Calculated properties

Task: estimate the r2SCAN on HSE06 geometries result for Cu on Hf's site in HfZrO4 (space group Pc) (polar orthorhombic phase, Hf and Zr in alternate (001) planes, charge 0, spin 3/2, about C1 symmetry, nucleus: Zr with 7 O at 2.03 to 2.29 Å, 3.62 Å from the atom with the most spin) (remark: not checked against measurements; a lower, rearranged state exists; the sign means little, as η is near 1).
Answer: ⁹¹Zr quadrupole coupling constant C_Q -20.4 MHz

Q: What does PBEsol on HSE06 geometries give for a vacancy of O next to a vacancy of Zr in monoclinic ZrO2 (space group P21/c) (charge -1, spin 1/2, on the O site with 3 Zr at a mean 2.09 Å, about C1 symmetry, nucleus: Zr with 7 O at 2.02 to 2.29 Å, 2.15 Å from the atom with the most spin) (remark: this charge is never the stable one)?
A: The ⁹¹Zr quadrupole coupling constant C_Q is -20.8 MHz and the net spin within the atom's Voronoi cell is -0.012 electrons.